First-principles data

Y/F co-doped HfO2 (antipolar o-phase, Pbca, 3.12% Y on cation sites, 1.56% F on anion sites), no applied stress, one SQS realization with cell contents Hf31YO63F
functional: r2SCAN+rVV10
remark: not checked against measurements
energy relative to the polar Pca21 phase: -18.2 meV per formula unit